Relaxed structures from a DFT study of an O vacancy near the interface of HfO2/SiO2 on Si(001) (model 2)

They can include metastable forms and reference structures, such as a clean host or a free molecule. Learned potentials proposed many of the starting structures, and made any amorphous part.

A periodic cell (H4Hf33O129Si122, charge +2), relaxed in r2SCAN:
288
Lattice="10.8885 0 0 0 10.8885 0 -0.2638 -0.329 39.0348" pbc="T T T"
O 2.792 8.016 0.228
O 8.031 7.987 0.161
O 2.736 2.569 0.337
Si 7.419 1.623 0.645
Si 1.712 6.849 0.65
Si 9.103 9.17 0.56
Si 1.655 1.413 0.75
Si 9.042 3.431 0.728
Si 6.935 6.874 0.673
Si 3.89 9.153 0.719
Si 3.814 3.701 0.808
Si 10.837 8.006 1.747
Si 5.528 2.511 1.856
Si 8.098 5.229 1.914
Si 10.839 2.515 1.958
Si 2.739 10.699 2.032
Si 8.156 10.746 2.035
Si 2.693 5.285 2.102
Si 5.43 8.012 2.054
Si 9.522 6.625 3.211
Si 4.153 1.185 3.307
Si 6.755 3.908 3.322
Si 1.281 9.324 3.265
Si 9.58 1.134 3.387
Si 1.265 3.918 3.355
Si 4.097 6.62 3.408
Si 6.755 9.416 3.384
Si 2.72 2.55 4.637
Si 8.165 7.99 4.627
Si 8.155 2.54 4.657
Si 5.426 5.236 4.734
Si 10.819 5.297 4.684
Si 2.666 7.994 4.66
Si 0.008 10.66 4.726
Si 5.407 10.735 4.755
Si 1.378 1.175 6.021
Si 9.479 3.913 6.039
Si 1.321 6.637 6.033
Si 6.802 6.633 6.022
Si 4.015 9.35 6.049
Si 6.795 1.21 6.057
Si 4.039 3.897 6.065
Si 9.497 9.326 6.055
Si -0.013 2.54 7.359
Si 5.429 2.556 7.416
Si 2.673 5.278 7.398
Si 8.129 5.273 7.402
Si -0.027 7.977 7.411
Si 5.402 7.976 7.373
Si 2.686 10.713 7.421
Si 8.132 10.711 7.398
Si 4.065 1.182 8.748
Si 9.503 1.196 8.737
Si 1.317 3.907 8.745
Si 6.76 9.333 8.738
Si 6.775 3.934 8.786
Si 4.036 6.638 8.765
Si 9.492 6.62 8.758
Si 1.313 9.351 8.777
Si 2.703 2.555 10.078
Si 8.181 2.583 10.12
Si -0.062 5.248 10.11
Si 5.391 5.283 10.134
Si 2.681 8.004 10.146
Si 8.125 7.979 10.102
Si 5.406 10.694 10.091
Si 10.802 10.69 10.111
Si 1.303 1.192 11.375
Si 6.804 1.17 11.387
Si 4.047 3.894 11.479
Si 1.268 6.62 11.456
Si 6.773 6.639 11.483
Si 9.439 9.333 11.506
Si 4.057 9.377 11.504
Si 9.512 3.939 11.561
Si 0.057 2.526 12.825
Si 5.474 2.49 12.754
Si 2.636 5.269 12.787
Si 8.078 10.738 12.837
Si 2.617 10.768 12.767
Si 8.074 5.29 12.915
Si 10.775 7.939 12.859
Si 5.47 8.039 12.852
Si 9.528 1.176 14.123
Si 3.993 1.26 14.092
Si 4.059 6.625 14.065
Si 1.285 9.356 14.103
Si 6.75 3.81 14.231
Si 1.391 3.877 14.254
Si 9.358 6.69 14.349
Si 6.694 9.49 14.317
Si 4.991 4.903 15.314
Si 2.863 8.162 15.329
Si 3.409 3.134 15.415
Si 10.53 4.936 15.393
Si 8.388 2.649 15.529
Si 4.899 10.545 15.535
Si 10.676 10.531 15.457
Si 8.3 8.465 15.69
O 9.437 3.84 15.919
O 3.906 9.29 15.91
O 9.54 9.477 16.047
H 0.437 0.271 16.642
O 2.185 7.393 16.602
H 5.288 5.251 16.736
O 0.339 5.399 16.778
O 8.035 1.885 16.942
O 5.069 0.387 17.006
O 3.804 2.723 16.994
O 7.581 8.317 17.201
Si 1.182 6.529 17.485
Si 4.64 1.682 17.892
O 0.089 7.567 18.108
Si 7.584 1.46 18.429
O 7.6 10.705 18.549
O 6.064 2.051 18.628
O 2.038 5.679 18.582
Si 7.564 9.101 18.61
O 3.562 1.481 19.129
O 3.931 7.382 19.119
O 4.109 9.936 19.431
Si 10.388 7.947 19.535
O 8.824 8.504 19.515
O 8.6 2.045 19.565
O 6.325 8.562 19.556
Si 3.028 6.177 19.727
Si 4.742 8.535 19.894
Si 3.614 0.343 20.23
O 4.067 5.087 20.286
O 0.531 8.848 20.333
O 10.043 6.589 20.403
O 10.458 3.721 20.676
O 6.658 5.868 20.659
Si 9.616 2.32 20.806
O 10.678 1.056 20.933
O 2.018 6.63 20.946
O 2.221 -0.098 20.999
Si 5.369 5.107 21.241
Hf 8.187 6.903 21.346
O 4.568 0.73 21.468
O 4.234 8.383 21.458
O 5.621 3.578 21.679
Hf 1.954 8.539 21.707
Hf 0.097 5.286 21.796
Si 0.961 0.544 21.906
O 6.974 10.568 21.871
O 8.792 2.311 22.228
O 9.049 8.774 22.306
O 9.046 5.668 22.518
Si 5.607 0.27 22.57
O 6.752 7.976 22.559
O 0.672 10.041 22.744
O 5.02 5.743 22.779
Si 7.599 9.364 22.763
O 1.487 1.687 22.886
O 0.53 7.364 22.975
O 1.954 5.009 23.116
O 10.666 3.961 23.283
O 2.87 8.185 23.539
O 5.936 1.53 23.562
Hf 5.332 3.634 23.597
Hf 4.868 7.741 23.565
O 5.245 10.002 23.686
Hf 8.985 3.185 23.96
Hf 10.363 8.819 23.972
Hf 1.48 3.234 24.13
O 3.598 2.91 24.318
O 7.139 3.968 24.325
O 7.847 9.883 24.289
Hf 1.921 6.538 24.441
O 8.945 7.655 24.95
O 10.629 2.353 25.219
O 3.753 6.528 25.2
O 6.081 7.505 25.243
Hf 6.519 0.388 25.303
O 8.143 1.806 25.353
O 0.672 5.203 25.443
O -0.07 10.203 25.438
O 0.631 7.802 25.625
O 5.17 4.4 25.877
O 9.035 4.451 25.971
Hf 9.945 6.291 26.097
O 1.917 3.202 26.167
Hf 9.704 0.781 26.338
O 5.741 1.962 26.296
Hf 7.525 8.545 26.297
Hf 3.848 2.791 26.387
Hf 7.09 3.599 26.444
O 5.543 10.041 26.479
Hf 5.109 6.334 26.738
O 8.097 10.472 26.661
Hf 0.131 3.665 27.041
Hf 1.091 9.361 27.091
O 3.278 1.028 27.319
O 3.009 8.826 27.264
O 8.942 7.536 27.445
O 6.735 5.223 27.608
O 9.67 2.272 27.734
O 6.301 7.773 27.775
O 0.037 0.018 27.909
O 10.641 5.528 27.897
Hf 4.389 10.208 28.159
O 3.808 3.593 28.304
O 3.782 6.262 28.311
O 7.194 2.82 28.39
O 0.693 7.995 28.488
O 1.029 2.762 28.602
O 6.42 10.18 29.079
Hf 2.864 1.985 29.173
Hf 9.871 7.08 29.216
Hf 2.687 7.829 29.294
O 2.353 10.043 29.298
O 4.563 0.918 29.493
Hf 10.502 1.358 29.476
Hf 6.571 1.271 29.589
Hf 7.103 4.522 29.564
O 4.461 8.646 29.639
O 8.583 0.788 29.737
O 8.855 5.379 29.79
Hf 6.415 8.188 29.753
Hf 4.08 4.872 29.969
O 8.545 8.45 30.018
O 5.907 6.103 30.116
O 5.549 3.321 30.36
O 1.534 1.282 30.527
O 2.813 6.199 30.716
O 2.843 3.405 30.798
O 10.504 10.494 30.817
O 1.596 8.271 31.045
O 10.47 2.8 31.132
O 10.539 6.479 31.096
Hf 1.646 10.239 31.239
Hf 8.544 10.251 31.229
O 7.767 3.785 31.434
O 6.892 1.077 31.558
Hf 9.615 4.622 31.615
O 6.76 9.055 31.687
Hf 1.41 2.732 32.062
Hf 1.315 6.557 32.096
O 3.395 10.22 32.158
Hf 6.075 2.767 32.335
O 4.817 4.869 32.35
O 0.819 4.609 32.465
O 4.452 1.679 32.789
O 1.186 0.752 32.94
O 5.15 7.588 32.972
Si 5.372 6.044 33.212
Si 6.209 8.878 33.203
O 8.877 10.299 33.188
Si 4.16 0.169 33.293
O 8.999 5.282 33.359
O 5.455 10.181 33.747
O 0.891 7.453 33.752
O 6.551 3.215 34.19
O 7.411 8.467 34.201
O 1.749 2.631 34.385
Si 1.723 0.933 34.467
O 6.186 5.791 34.51
O 3.191 0.313 34.61
Si 8.632 9.526 34.6
O 10.395 3.77 34.94
Si 9.369 5.029 34.909
O 10.015 8.835 35.104
Si 0.139 7.576 35.183
Si 6.596 4.375 35.292
O 10.08 6.314 35.543
O 0.766 0.435 35.64
Si 0.978 3.571 35.556
O 8.089 4.638 35.815
O 1.766 4.944 35.751
O 8.059 10.412 35.823
O 1.361 7.531 36.259
O 5.494 4.278 36.433
Si 2.023 6.154 36.85
O 0.877 2.678 36.885
O 3.65 6.204 36.935
Si 0.307 1.154 37.044
O 9.597 1.135 37.131
Si 8.449 -0.004 37.332
Si 4.768 5.19 37.576
O 7.191 0.674 38.105
O 1.244 5.772 38.212
O 9.094 9.646 38.169
O 0.946 0.444 38.323
O 5.902 6.022 38.346
H 9.148 3.495 38.375
O 4.006 4.114 38.466
H 4.237 9.409 38.53

A periodic cell (H4Hf33O129Si122, charge +1, net moment 1 μB), relaxed in r2SCAN:
288
Lattice="10.8885 0 0 0 10.8885 0 -0.2638 -0.329 39.0348" pbc="T T T"
O 8.006 7.979 0.175
O 2.759 8.027 0.256
O 2.721 2.562 0.351
Si 7.403 1.618 0.644
Si 1.683 6.85 0.649
Si 9.077 9.165 0.559
Si 1.637 1.403 0.744
Si 9.022 3.428 0.728
Si 6.904 6.864 0.667
Si 3.869 9.152 0.729
Si 3.799 3.7 0.8
Si 10.811 8.002 1.752
Si 5.509 2.507 1.857
Si 8.074 5.224 1.915
Si 10.82 2.508 1.954
Si 2.719 10.699 2.041
Si 8.134 10.741 2.039
Si 2.672 5.281 2.096
Si 5.409 8.005 2.059
Si 9.498 6.619 3.214
Si 4.135 1.184 3.312
Si 6.736 3.902 3.325
Si 1.259 9.319 3.269
Si 9.561 1.129 3.388
Si 1.247 3.912 3.352
Si 4.074 6.613 3.41
Si 6.734 9.41 3.387
Si 2.7 2.546 4.639
Si 8.143 7.984 4.631
Si 8.136 2.534 4.66
Si 5.405 5.23 4.736
Si 10.799 5.29 4.684
Si 2.644 7.988 4.664
Si -0.012 10.656 4.73
Si 5.387 10.73 4.759
Si 1.359 1.17 6.025
Si 9.46 3.907 6.042
Si 1.3 6.628 6.036
Si 6.781 6.626 6.026
Si 6.777 1.203 6.061
Si 4.02 3.891 6.07
Si 3.995 9.344 6.053
Si 9.477 9.319 6.059
Si -0.032 2.533 7.364
Si 5.41 2.549 7.421
Si 2.654 5.272 7.404
Si 8.109 5.266 7.406
Si -0.049 7.968 7.416
Si 5.383 7.97 7.378
Si 2.666 10.706 7.426
Si 8.113 10.703 7.404
Si 9.485 1.188 8.742
Si 6.741 9.325 8.745
Si 4.046 1.174 8.755
Si 1.299 3.9 8.751
Si 6.757 3.926 8.79
Si 4.018 6.63 8.772
Si 9.47 6.613 8.766
Si 1.295 9.341 8.78
Si 2.686 2.548 10.085
Si 8.162 2.574 10.125
Si 10.808 5.241 10.116
Si 5.375 5.275 10.142
Si 8.102 7.97 10.114
Si 5.388 10.685 10.098
Si 10.783 10.678 10.114
Si 2.663 7.996 10.153
Si 1.287 1.177 11.373
Si 6.786 1.161 11.394
Si 4.032 3.887 11.488
Si 1.251 6.612 11.464
Si 6.75 6.63 11.501
Si 9.42 9.324 11.514
Si 4.041 9.366 11.514
Si 9.493 3.931 11.566
Si 0.038 2.508 12.819
Si 5.458 2.483 12.764
Si 2.621 5.262 12.796
Si 8.056 10.728 12.845
Si 2.603 10.761 12.771
Si 8.061 5.282 12.928
Si 10.759 7.931 12.868
Si 5.442 8.026 12.876
Si 3.98 1.247 14.1
Si 9.509 1.168 14.126
Si 4.023 6.618 14.099
Si 1.272 9.351 14.107
Si 6.734 3.802 14.242
Si 1.377 3.851 14.242
Si 6.679 9.478 14.331
Si 9.349 6.682 14.364
Si 4.972 4.89 15.327
Si 3.394 3.118 15.426
Si 10.529 4.918 15.385
Si 2.824 8.161 15.368
Si 8.377 2.641 15.539
Si 10.662 10.526 15.457
Si 4.884 10.535 15.55
Si 8.289 8.456 15.707
O 9.425 3.836 15.918
O 3.885 9.284 15.924
O 9.537 9.463 16.046
H 0.425 0.271 16.638
O 2.105 7.447 16.65
H 5.272 5.232 16.748
O 0.399 5.346 16.744
O 8.035 1.871 16.944
O 5.058 0.389 17.01
O 3.794 2.713 17.002
O 7.568 8.308 17.203
Si 1.167 6.487 17.518
Si 4.64 1.681 17.908
O 0.013 7.409 18.189
Si 7.589 1.448 18.44
O 7.568 10.698 18.539
O 6.071 2.057 18.623
O 2.076 5.635 18.566
Si 7.558 9.088 18.624
O 3.568 1.486 19.146
O 3.885 7.406 19.099
O 4.112 9.942 19.416
O 6.302 8.538 19.53
O 8.841 8.556 19.494
O 8.627 2.026 19.555
Si 10.336 7.909 19.596
Si 3.039 6.171 19.722
Si 4.728 8.534 19.885
Si 3.612 0.331 20.238
O 4.125 5.127 20.268
O 0.542 8.797 20.323
O 9.979 6.59 20.542
O 10.46 3.774 20.604
O 6.735 5.813 20.741
Si 9.626 2.37 20.807
O 2.004 6.577 20.939
O 2.211 -0.116 20.98
O 10.703 1.122 21
Si 5.389 5.104 21.272
O 4.223 8.365 21.445
O 4.569 0.698 21.474
Hf 8.229 6.749 21.61
O 5.583 3.559 21.676
Hf 1.946 8.517 21.719
Hf 0.208 5.249 21.812
O 6.977 10.508 21.814
Si 0.99 0.543 21.934
O 8.763 2.413 22.198
O 9.07 8.692 22.309
Si 5.635 0.232 22.55
O 6.775 7.947 22.614
O 9.12 5.473 22.74
Si 7.636 9.345 22.738
O 0.665 10.022 22.726
O 5.04 5.741 22.796
O 1.608 1.608 22.939
O 0.541 7.351 22.986
O -0.062 3.785 23.131
O 2.018 5.016 23.141
O 5.996 1.502 23.514
O 2.876 8.192 23.541
Hf 5.363 3.587 23.604
Hf 4.878 7.74 23.605
O 5.281 9.973 23.672
Hf 9.059 3.319 23.918
Hf 10.382 8.84 24.024
Hf 1.571 3.202 24.14
O 7.937 9.943 24.22
O 3.651 2.848 24.332
O 7.157 3.999 24.289
Hf 1.936 6.553 24.471
O 8.943 7.7 24.974
O 10.711 2.412 25.224
O 3.779 6.554 25.204
Hf 6.613 0.423 25.271
O 8.219 1.864 25.284
O 6.102 7.526 25.267
O 0.632 5.227 25.388
O 0.001 10.243 25.442
O 0.641 7.827 25.631
O 5.193 4.413 25.873
O 9.062 4.49 25.931
Hf 9.95 6.335 26.12
O 5.795 1.985 26.225
O 1.997 3.32 26.17
Hf 9.761 0.839 26.31
Hf 3.899 2.796 26.415
Hf 7.137 3.63 26.406
Hf 7.505 8.585 26.357
O 5.635 10.064 26.457
O 8.16 10.517 26.615
Hf 5.131 6.337 26.766
Hf 0.178 3.71 27.033
Hf 1.149 9.419 27.145
O 3.062 8.819 27.245
O 3.316 1.024 27.293
O 8.938 7.571 27.474
O 6.81 5.262 27.552
O 9.702 2.324 27.709
O 6.278 7.808 27.8
O 0.052 0.066 27.905
O 10.662 5.555 27.89
Hf 4.442 10.187 28.138
O 7.223 2.833 28.327
O 3.853 3.578 28.323
O 3.782 6.254 28.299
O 0.709 8.008 28.477
O 1.071 2.771 28.573
O 6.446 10.178 29.076
Hf 2.888 1.978 29.174
Hf 9.879 7.129 29.249
O 2.315 10.039 29.231
Hf 2.71 7.803 29.287
O 4.571 0.883 29.474
Hf 10.504 1.393 29.468
Hf 7.138 4.521 29.52
Hf 6.575 1.307 29.579
O 4.459 8.66 29.65
O 8.588 0.831 29.708
O 8.866 5.428 29.779
Hf 6.419 8.193 29.811
Hf 4.127 4.855 30.029
O 5.912 6.088 29.996
O 8.549 8.474 30.043
O 5.603 3.26 30.275
O 1.532 1.288 30.51
O 2.815 6.184 30.696
O 2.872 3.374 30.807
O 10.487 10.524 30.805
O 1.625 8.27 31.041
O 10.493 2.834 31.107
O 10.587 6.48 31.093
Hf 1.621 10.242 31.205
Hf 8.507 10.317 31.244
O 7.8 3.775 31.377
O 6.904 1.099 31.537
Hf 9.621 4.646 31.605
O 6.751 9.135 31.68
Hf 1.419 2.739 32.056
Hf 1.359 6.557 32.113
O 3.367 10.283 32.116
O 4.93 4.84 32.203
Hf 6.053 2.833 32.323
O 0.843 4.614 32.479
O 4.458 1.703 32.779
O 1.152 0.76 32.927
Si 5.796 6.072 32.873
O 5.127 7.589 32.91
Si 6.145 8.856 33.177
O 8.881 10.34 33.195
Si 4.15 0.192 33.27
O 9.027 5.264 33.358
O 0.852 7.465 33.746
O 5.418 10.182 33.73
O 6.548 3.229 34.175
O 7.38 8.498 34.177
Si 1.694 0.933 34.449
O 1.702 2.631 34.392
O 6.033 5.784 34.441
O 3.169 0.332 34.584
Si 8.596 9.538 34.582
Si 9.326 5.033 34.924
O 10.339 3.761 35.011
O 9.974 8.839 35.107
Si 6.517 4.45 35.225
Si 0.1 7.582 35.174
O 0.751 0.423 35.636
Si 0.941 3.566 35.569
O 10.056 6.316 35.55
O 8.012 4.702 35.791
O 1.73 4.936 35.769
O 8.037 10.419 35.824
O 1.323 7.536 36.258
O 5.465 4.284 36.424
Si 1.985 6.16 36.843
O 0.874 2.661 36.899
Si 0.3 1.14 37.038
O 3.604 6.213 36.977
O 9.591 1.122 37.155
Si 8.432 -0.008 37.325
Si 4.74 5.187 37.553
O 7.178 0.668 38.115
O 1.203 5.787 38.217
O 9.068 9.639 38.175
O 0.94 0.427 38.324
H 9.127 3.496 38.378
O 5.863 6.019 38.355
O 3.995 4.104 38.466
H 4.216 9.409 38.542

A periodic cell (H4Hf33O129Si122), relaxed in r2SCAN:
288
Lattice="10.8885 0 0 0 10.8885 0 -0.2638 -0.329 39.0348" pbc="T T T"
O 7.937 7.974 0.192
O 2.647 2.573 0.34
O 2.714 8.04 0.255
Si 7.338 1.604 0.621
Si 1.627 6.867 0.611
Si 9.014 9.159 0.552
Si 1.554 1.423 0.721
Si 8.951 3.424 0.704
Si 6.818 6.875 0.675
Si 3.819 9.167 0.725
Si 3.74 3.698 0.785
Si 10.758 8.007 1.74
Si 5.45 2.503 1.845
Si 10.752 2.526 1.948
Si 8.007 5.224 1.896
Si 2.65 10.717 2.018
Si 8.083 10.746 2.032
Si 2.616 5.295 2.068
Si 5.35 8.028 2.077
Si 9.441 6.622 3.196
Si 4.073 1.189 3.3
Si 1.193 3.93 3.336
Si 6.678 3.903 3.313
Si 1.204 9.33 3.255
Si 9.504 1.14 3.381
Si 4.011 6.621 3.401
Si 6.685 9.427 3.393
Si 2.648 2.562 4.627
Si 8.096 7.993 4.623
Si 8.083 2.545 4.655
Si 5.353 5.241 4.723
Si 10.749 5.303 4.673
Si 2.59 8.002 4.657
Si 10.828 10.669 4.72
Si 5.333 10.747 4.756
Si 1.313 1.183 6.016
Si 9.415 3.918 6.034
Si 1.25 6.641 6.03
Si 6.734 6.635 6.016
Si 3.949 9.353 6.048
Si 6.727 1.216 6.059
Si 3.973 3.902 6.062
Si 9.433 9.33 6.051
Si 10.816 2.548 7.359
Si 5.367 2.567 7.418
Si 2.613 5.288 7.397
Si 8.068 5.281 7.4
Si 5.342 7.983 7.372
Si 10.798 7.984 7.412
Si 2.624 10.722 7.419
Si 8.071 10.717 7.397
Si 9.447 1.201 8.738
Si 1.262 3.914 8.746
Si 6.704 9.338 8.741
Si 4.008 1.188 8.75
Si 6.72 3.941 8.787
Si 3.982 6.643 8.769
Si 9.431 6.628 8.762
Si 1.258 9.355 8.776
Si 2.654 2.567 10.082
Si 8.129 2.592 10.123
Si 5.345 5.294 10.142
Si 10.775 5.26 10.113
Si 8.069 7.987 10.115
Si 5.355 10.703 10.095
Si 10.75 10.695 10.111
Si 2.631 8.013 10.15
Si 1.259 1.193 11.37
Si 6.755 1.179 11.392
Si 4.005 3.904 11.487
Si 1.222 6.628 11.463
Si 6.724 6.646 11.505
Si 9.391 9.341 11.514
Si 4.013 9.382 11.511
Si 9.465 3.948 11.564
Si 2.582 -0.106 12.769
Si 0.015 2.529 12.815
Si 5.436 2.504 12.767
Si 2.597 5.28 12.795
Si 8.03 10.749 12.845
Si 8.044 5.302 12.935
Si 5.417 8.046 12.877
Si 10.736 7.951 12.869
Si 9.487 1.193 14.122
Si 3.962 1.263 14.103
Si 3.999 6.636 14.1
Si 1.256 9.37 14.104
Si 6.718 3.821 14.248
Si 1.363 3.863 14.241
Si 6.66 9.495 14.332
Si 9.34 6.7 14.374
Si 4.952 4.91 15.329
Si 3.382 3.131 15.439
Si 10.534 4.939 15.399
Si 2.805 8.18 15.375
Si 10.647 10.551 15.449
Si 8.369 2.668 15.548
Si 4.87 10.556 15.557
Si 8.276 8.476 15.708
O 9.416 3.867 15.918
O 3.867 9.307 15.919
O 9.526 9.485 16.03
H 0.411 0.301 16.625
O 2.085 7.471 16.649
O 0.439 5.341 16.744
H 5.254 5.26 16.747
O 8.042 1.896 16.948
O 5.047 0.416 17.007
O 3.789 2.728 17.009
O 7.557 8.334 17.193
Si 1.185 6.488 17.542
Si 4.644 1.702 17.925
O 0.02 7.374 18.22
Si 7.603 1.473 18.453
O 7.557 10.725 18.521
O 6.081 2.086 18.615
O 2.136 5.656 18.564
Si 7.58 9.113 18.625
O 3.881 7.481 19.109
O 3.588 1.515 19.171
O 8.905 8.636 19.433
O 4.204 10 19.442
O 6.339 8.533 19.528
O 8.649 2.049 19.555
Si 10.351 7.923 19.621
Si 3.074 6.22 19.736
Si 4.769 8.57 19.911
Si 3.644 0.36 20.271
O 4.19 5.204 20.271
O 0.586 8.799 20.315
O 10.472 3.832 20.581
O 9.968 6.618 20.576
Si 9.653 2.424 20.812
O 6.799 5.822 20.788
O 2.026 6.596 20.945
O 2.231 -0.1 20.972
O 10.737 1.176 21.001
Si 5.43 5.143 21.306
O 4.578 0.728 21.523
O 4.275 8.395 21.466
O 5.579 3.591 21.691
Hf 8.274 6.731 21.723
O 6.99 10.501 21.722
Hf 0.262 5.272 21.836
Hf 1.956 8.543 21.757
Si 1.016 0.574 21.936
O 8.784 2.477 22.192
O 9.13 8.668 22.233
Si 5.71 0.26 22.534
O 6.847 7.998 22.664
Si 7.734 9.398 22.667
O 0.674 10.052 22.713
O 9.215 5.471 22.836
O 5.097 5.792 22.817
O 1.669 1.618 22.935
O 0.579 7.399 23.003
O 0.019 3.746 23.076
O 2.058 5.061 23.148
O 6.116 1.529 23.471
Hf 5.422 3.551 23.631
Hf 4.939 7.75 23.642
O 2.935 8.239 23.561
O 5.424 10.026 23.707
Hf 9.137 3.364 23.93
O 8.196 10.117 24.045
Hf 1.645 3.227 24.134
Hf 10.372 8.908 24.065
O 3.702 2.801 24.313
O 7.217 4.02 24.282
Hf 1.97 6.601 24.494
O 8.957 7.77 25.013
Hf 6.72 0.394 25.229
O -0.104 2.446 25.217
O 3.838 6.558 25.179
O 8.287 1.888 25.272
O 6.167 7.527 25.304
O 0.66 5.262 25.368
O 0.111 10.299 25.437
O 0.668 7.869 25.647
O 5.23 4.349 25.871
O 9.119 4.51 25.929
Hf 9.981 6.373 26.143
O 5.857 1.934 26.169
O 2.075 3.374 26.151
Hf 9.827 0.865 26.286
Hf 3.929 2.68 26.424
Hf 7.192 3.604 26.4
Hf 7.487 8.567 26.504
O 5.746 10.024 26.45
O 8.241 10.49 26.538
Hf 5.185 6.27 26.753
Hf 0.249 3.741 27.03
O 3.303 0.879 27.172
Hf 1.243 9.489 27.17
O 3.111 8.73 27.284
O 6.879 5.249 27.522
O 8.965 7.563 27.518
O 9.74 2.358 27.681
O 0.058 0.078 27.899
O -0.14 5.589 27.882
O 6.231 7.769 27.878
Hf 4.54 10.071 28.139
O 3.827 6.117 28.22
O 7.273 2.814 28.304
O 3.86 3.369 28.324
O 1.123 2.71 28.52
O 0.763 8.092 28.513
Hf 2.824 1.708 29.136
O 6.473 10.076 29.109
Hf 2.737 7.615 29.215
O 2.362 10.245 29.174
O 4.647 0.841 29.348
Hf 9.935 7.161 29.315
Hf 10.477 1.396 29.443
Hf 7.187 4.507 29.52
O 8.61 0.734 29.608
Hf 6.615 1.279 29.55
O 4.413 8.578 29.662
O 8.902 5.465 29.755
Hf 4.107 4.65 29.988
O 5.906 5.991 29.979
Hf 6.353 8.073 29.952
O 8.504 8.378 30.12
O 5.682 3.18 30.234
O 1.41 1.238 30.508
O 2.665 5.939 30.451
O 2.904 3.147 30.796
O 10.478 10.404 30.793
O 10.472 2.867 31.042
O -0.112 6.469 31.018
O 1.902 8.207 31.058
Hf 1.615 10.181 31.167
Hf 8.485 10.293 31.224
O 7.854 3.843 31.378
O 7.016 1.124 31.482
Hf 9.712 4.741 31.563
O 6.724 9.216 31.68
Hf 1.367 2.701 32.014
O 3.356 10.448 32.038
O 4.845 4.697 32.087
Hf 1.619 6.507 32.204
Hf 6.122 2.898 32.303
O 0.861 4.596 32.476
O 5.336 7.399 32.511
O 1.093 0.723 32.907
O 4.735 1.602 32.925
Si 4.443 6.034 33.051
Si 6.125 8.697 33.112
O 9.048 5.48 33.241
O 8.812 10.343 33.194
Si 4.176 0.144 33.292
O 0.789 7.527 33.663
O 5.234 9.884 33.764
O 6.557 3.432 34.133
O 7.372 8.401 34.125
Si 1.627 0.929 34.423
O 1.506 2.628 34.372
O 5.341 5.783 34.415
Si 8.528 9.504 34.548
O 3.123 0.374 34.551
Si 9.188 5.23 34.818
O 10.099 3.866 35.006
Si 6.29 4.673 35.11
Si 0.078 7.644 35.102
O 9.942 8.899 35.1
Si 0.719 3.595 35.512
O 10.035 6.394 35.523
O 0.724 0.402 35.64
O 7.764 5.194 35.562
O 1.579 4.923 35.746
O 7.902 10.332 35.812
O 1.306 7.562 36.192
O 5.482 4.314 36.466
O 0.661 2.686 36.849
Si 1.891 6.157 36.781
Si 0.191 1.137 36.993
O 3.506 6.169 36.955
O 9.481 1.067 37.087
Si 8.33 -0.061 37.285
Si 4.668 5.187 37.542
O 7.096 0.629 38.108
O 1.115 5.834 38.182
O 8.991 9.618 38.167
O 0.827 0.467 38.312
H 9.067 3.487 38.356
O 5.725 6.069 38.393
O 3.949 4.082 38.455
H 4.182 9.42 38.545
